Simulation summary

A neutral calcium-on-nickel antisite defect (Ca_{Ni}) in CaPdNi3B (P6/mmm) (36-atom supercell, elemental reference states) was studied in r2SCAN, where its E_form equals 2.22 eV.
Sn substituting for As (site 1 of 3) in In6NP2As3 (P1) (1 in 12) was studied in PBEsol (remark: doubtful), where its substitution energy equals 1.53 eV.